When MgNi2O5 in Cmcm (spins alternating (110) planes) is calculated with DFT (r2SCAN), the average DOS within approximately ±0.4 eV of the Fermi level is 0.269 states/eV per atom, the highest spin magnetic moment among all atomic sites is 1.212 μ_B and the energy with respect to the ferromagnetically initialized state is -2.72 meV per Ni atom.
We ran DFT (PBEsol) on CoPtPdCu in P4mm (uud spin arrangement) and found that its average DOS within approximately ±0.4 eV of the Fermi level is 1.177 states/eV per atom, its electron spin polarization in an energy window around EF is -13.63 % and its highest spin magnetic moment among all atomic sites is 1.868 μ_B.
When CoAuInSb in Pm (Pm atomic arrangement with 50% mixed pairs) is calculated with DFT (PBEsol), the average DOS within approximately ±0.4 eV of the Fermi level is 0.605 states/eV per atom and the total energy with respect to the Pmn21-ordered phase is -4.522 meV/atom.
We ran rev-vdW-DF2 on Ta3ReS8 in P-6m2 (+1.5% biaxial strain in the (0001) plane) and found that its average DOS within approximately ±0.4 eV of the Fermi level is 0.617 states/eV per atom, its energy relative to the unstrained structure is 6.311 meV/atom and its mean in-plane normal stress in the tension-positive convention is 3.688 GPa.
When BiSe₂ in Ibam is calculated with DFT (PBEsol), the average DOS within approximately ±0.4 eV of the Fermi level is 0.288 states/eV per atom.
We ran rVV10 on TaNbHf₂Se₆Te₂ in P3m1 and found that its average DOS within approximately ±0.4 eV of the Fermi level is 0.413 states/eV per atom.
We ran MS-B86bl on NiPdZn₁₀ in Imm2 and found that its average DOS within approximately ±0.4 eV of the Fermi level is 0.281 states/eV per atom.
When C18H12CuS12 in P-1 (+1.5% biaxial strain in the (010) plane) is calculated with r2SCAN+D3(BJ), the average DOS within approximately ±0.4 eV of the Fermi level is 0.135 states/eV per atom, the energy relative to the unstrained structure is 0.597 meV/atom and the mean in-plane normal stress in the tension-positive convention is 0.520 GPa.
When Hf₃Ta₄TiSi₄ in Amm2 is calculated with DFT (r2SCAN), the average DOS within approximately ±0.4 eV of the Fermi level is 0.501 states/eV per atom.
We ran HSE06+D3(BJ) on Mo₂NbVSe₈ in Pmm2 and found that its average DOS within approximately ±0.4 eV of the Fermi level is 0.197 states/eV per atom, its electron spin polarization in an energy window around EF is -25.92 % and its highest spin magnetic moment among all atomic sites is 1.137 μ_B.
When Cr₂Au₅Si in Pbam is calculated with HISS (remark: not the ground state), the average DOS within approximately ±0.4 eV of the Fermi level is 0.264 states/eV per atom, the electron spin polarization in an energy window around EF is 5.15 % and the highest spin magnetic moment among all atomic sites is 3.986 μ_B.
We ran BEEF-vdW on Cs₄RbKBi₂ in P6̄2m and found that its average DOS within approximately ±0.4 eV of the Fermi level is 0.874 states/eV per atom.